DFT results

Within HSE06, a (110) thin film of In1 Sr4 Zn1 (thickness ≈ 8 Å) is found to have a computed band gap of 0.0 eV. Within PBEsol, a neutral Sr-on-Sn antisite (site 2 of 3) in Sr2MgGa3Sn4 (space group P-4m2) (30-atom cell, from the pure elements) is found to have a ΔEf of 0.2 eV. Within TM, the (010) surface of IrSbP (space group P21/c) (6.2 Å film) (remark: doubtful: it includes the strain energy of another functional's geometry) is found to have a surface energy of 1.5 J m⁻². A neutral Ag vacancy (next to 10 Ag and 2 Pt) in PtAg7 (space group Fm-3m) (32-atom cell, Pt-rich) was studied in r²SCAN+SOC (remark: doubtful: it includes the strain energy of another functional's geometry), where its ΔEf equals 1.0 eV. a cubic Ba2 Mn1 O6 Po1(110) slab (space group Fm-3m, no. 225) (film thickness 11.6 Å) was studied in HSE12 (remark: not the ground state), where its CBM depth below vacuum equals 3.7 eV. Within r²SCAN, a neutral zirconium monovacancy in tetragonal Al1 Pd1 Rh1 Zr1 (space group I-4m2, no. 119) (32-site supercell) is found to have an average displacement of first-nearest-neighbor atoms away from the defect site of -0.072 angstrom and a maximum host-atom displacement of 0.166 angstrom. Substitutional copper on the palladium site (11-fold site) in trigonal Ge1 Pd2 (space group P31m, no. 157) (1 of 18 replaced) was studied in r²SCAN, where its average DOS within approximately ±0.4 eV of the Fermi level equals 0.196 states/eV per atom. tetragonal Cu2 O4 Sr1 (space group I41/a, no. 88) was studied in DD-RSH-CAM, where its computed max. energy gap near EF equals 3.121 eV and its computed highest occupied to lowest unoccupied eigenvalue gap equals 3.121 eV. A neutral gallium antisite on the indium site (site 1 of 3) in triclinic As7 Ga4 In3 (space group P1, no. 1) (28-site supercell) was studied in TPSSh, where its computed max. energy gap near EF equals 0.583 eV and its computed highest occupied to lowest unoccupied eigenvalue gap equals 0.583 eV. A two-dimensional (2D) nanosheet of monoclinic S4 Te2 V1 Zr2 (space group Cm, no. 8) (1 ML) was studied in rVV10, where its enthalpy of formation equals -1.1 eV atom⁻¹. Within HSE06, a (11-20) thin film of Ba1 Pt1 Si1 Sr1 (thickness t ≈ 11 Å (ordered-cell indices), Ca substitution at the outermost Ba sites) is found to have an electron work function of 3.0 eV. tetragonal Ga1 Mg1 Pd4 Zn2 (space group P4/mmm, no. 123) was studied in HSE06, where its average DOS within approximately ±0.4 eV of the Fermi level equals 0.249 states/eV per atom.